1. substitutional Nb on the W site in amorphous W<sub>4</sub>N, mean over sites: r2SCAN (remark: not checked against measurements; a learned potential made the glass; only 2 sites gave a value; sites were chosen for an easy hop of the host's atom) E<sub>b</sub>(solute–V_W), neighbouring pair, positive for attraction 0.16 eV, ΔE<sub>a</sub> vs W self-diffusion, vacancy hop (barrier difference − binding) -0.80 eV
2. Zr on W's site in amorphous W36Si14N50, mean over sites: r2SCAN (remark: not checked against measurements; a learned potential made the glass; only 2 sites gave a value; sites were chosen for an easy hop of the host's atom) E<sub>b</sub>(solute–V_W), neighbouring pair, positive for attraction 0.61 eV, ΔE<sub>a</sub> vs W self-diffusion, vacancy hop (barrier difference − binding) -1.06 eV
3. substitutional Cu on the W site in amorphous W<sub>39</sub>Si<sub>23</sub>N<sub>38</sub>, mean over sites: r2SCAN (remark: not checked against measurements; a learned potential made the glass; some hops differ from the host atom's; only 2 sites gave a value; sites were chosen for an easy hop of the host's atom) E<sub>b</sub>(solute–V_W), neighbouring pair, positive for attraction 0.47 eV, ΔE<sub>a</sub> vs W self-diffusion, vacancy hop (barrier difference − binding) -1.01 eV
4. substitutional Ge on the W site in amorphous WSi<sub>2</sub>, mean over sites: RPBE on r²SCAN geometries (remark: not checked against measurements; a learned potential made the glass; some hops differ from the host atom's; only 2 sites gave a value; sites were chosen for an easy hop of the host's atom) E<sub>b</sub>(solute–V_W), neighbouring pair, positive for attraction 0.35 eV
5. substitutional Re on the W site in amorphous W<sub>64</sub>B<sub>20</sub>N<sub>16</sub>, mean over sites: RPBE on r²SCAN geometries (remark: not checked against measurements; a learned potential made the glass; sites were chosen for an easy hop of the host's atom) E<sub>b</sub>(solute–V_W), neighbouring pair, positive for attraction -0.24 eV, E<sub>m</sub> into a neighbouring V_W 0.70 eV, ΔE<sub>a</sub> vs W self-diffusion, vacancy hop (barrier difference − binding) 0.19 eV